Simulation summary

| Crystal | Case | Functional | Remark | Stacking energy with respect to AbC AcB [meV per unit cell] | van der Waals gap (distance between facing atomic planes) [Å] |
|---|---|---|---|---|---|
| antiparallel (AP) bilayer GeI2 at 50% of the sliding displacement from AbC/AcB to AbC/BaC | site letters run upward through the stack, cations lowercase and anions uppercase | optB86b-vdW | not checked against measurements; sensitive to the choice of valence shells | 17.15 | 3.508 |